{"formula": "Si (silicon)", "sg": "No. 227", "case": "Si knock-on, PKA coordinated by 4 Si, 144-atom supercell, 0 K, recoil direction [-0.49 -1 -0.87], 56° from the direction to a bonded neighbor, impact parameter 1.4 Å with the Si atom 3.6 Å ahead, single trajectory, PKA energy 18.8 eV", "xc": "DFT (r2SCAN)", "remark": "not checked against measurements", "maximum potential energy along the trajectory relative to the perfect crystal [eV]": 14.85}
{"formula": "MgO (magnesium oxide)", "sg": "No. 225", "case": "O knock-on, PKA bonded to 6 Mg, 184-atom supercell, T = 0 K, recoil about 3° off [100] and 3° from the direction to a bonded neighbor, impact parameter 0.1 Å with the Mg atom 2.1 Å ahead, single trajectory at a PKA energy of 106 eV", "xc": "PBEsol on r2SCAN geometries", "remark": "not checked against measurements", "maximum potential energy along the trajectory relative to the perfect crystal [eV]": 64.70}
{"formula": "SiC (silicon carbide)", "sg": "No. 216", "case": "C knock-on, one 27.1 eV recoil event along [0.75 0.4 1] in a 184-atom cell at 0 K, 4-fold coordinated by Si, launched 54° from the vector to a bonded neighbour, initial line of flight passing 1.0 Å from the C atom 2.9 Å ahead", "xc": "DFT (r2SCAN)", "remark": "not checked against measurements", "maximum potential energy along the trajectory relative to the perfect crystal [eV]": 23.04}
{"formula": "Al2O3", "case": "recoiling O atom, corundum structure, bonded to 4 Al, 190-atom cell at 0 K, kicked along [-0.77 -0.23 1 0.05], 53° from pointing at a bonded neighbour, on a line that passes 0.6 Å from the O atom 2.5 Å ahead, one trajectory after a recoil of 24.8 eV", "xc": "r2SCAN molecular dynamics", "PE at 2.62 fs, referenced to the perfect lattice [eV]": 1.84, "PE at 3.99 fs, referenced to the perfect lattice [eV]": 4.07, "PE at 5.44 fs, referenced to the perfect lattice [eV]": 7.02, "PE at 8.83 fs, referenced to the perfect lattice [eV]": 12.47, "PE at 13.35 fs, referenced to the perfect lattice [eV]": 14.07, "PE at 19.2 fs, referenced to the perfect lattice [eV]": 15.54}
{"formula": "Si₃N₄ (silicon nitride)", "case": "N knock-on, β-Si₃N₄ type, PKA site: off 3-fold axes, CN = 3 (Si), cell: 182 atoms, 0 K, recoil angle to a neighbor→PKA bond vector ≈ 3°, to a PKA→neighbor bond vector = 54°, to c = 93°, impact parameter b = 0.2 Å for N at 4.2 Å along the recoil direction, E_PKA = 20.6 eV, one trajectory", "xc": "r2SCAN molecular dynamics", "PE at 25.78 fs, referenced to the perfect lattice [eV]": 15.75, "PE at 38.85 fs, referenced to the perfect lattice [eV]": 15.83, "PE at 59.57 fs, referenced to the perfect lattice [eV]": 15.13, "PE at 87.08 fs, referenced to the perfect lattice [eV]": 15.91, "PE at 132.52 fs, referenced to the perfect lattice [eV]": 14.41, "PE at 195.56 fs, referenced to the perfect lattice [eV]": 14.26}
{"formula": "ordered Si₀.₅Ge₀.₅", "sg": "No. 216", "case": "Si knock-on, PKA coordinated by 4 Ge, 144-atom supercell, 0 K, recoil direction [-1 -0.72 0.65], 11° from the direction to a bonded neighbor, impact parameter 0.5 Å with the Ge atom 2.4 Å ahead, single trajectory, PKA energy 20.6 eV", "xc": "DFT (r2SCAN)", "remark": "not checked against measurements", "maximum potential energy along the trajectory relative to the perfect crystal [eV]": 16.42}
{"formula": "Ge (germanium)", "sg": "No. 227", "case": "Ge knock-on, PKA coordinated by 4 Ge, 144-atom supercell, 0 K, recoil direction [-1 -0.48 0.9], 16° from the direction to a bonded neighbor, impact parameter 0.7 Å with the Ge atom 2.4 Å ahead, single trajectory, PKA energy 13.1 eV", "xc": "PBEsol on r2SCAN geometries", "remark": "not checked against measurements", "maximum potential energy along the trajectory relative to the perfect crystal [eV]": 9.43}
{"formula": "HfO₂ (hafnium oxide)", "case": "O knock-on, monoclinic baddeleyite, a < b < c, β = 99°, PKA site CN = 4 (Hf), N = 192 atoms, T = 0 K, recoil angle ≈ 3° to [010] and 48° to a bonded neighbor's direction, O atom 2.7 Å ahead at impact parameter 0.4 Å, E_PKA = 24.8 eV, one MD run", "xc": "HSE06 on r2SCAN geometries", "remark": "not checked against measurements; may be off, as a trajectory didn't conserve energy well", "maximum potential energy along the trajectory relative to the perfect crystal [eV]": 18.09}
{"formula": "AlN (aluminum nitride)", "sg": "No. 186", "case": "N knock-on, WZ, PKA coordinated by 4 Al, 192 atoms, 0 K, [0.19 0.81 -1 0.17] recoil, 14° to a PKA→bonded neighbor vector, impact parameter b = 0.4 Å for Al 1.8 Å downrange, single run, E_PKA = 61.6 eV", "xc": "DFT (r2SCAN)", "remark": "not checked against measurements", "maximum potential energy along the trajectory relative to the perfect crystal [eV]": 44.79}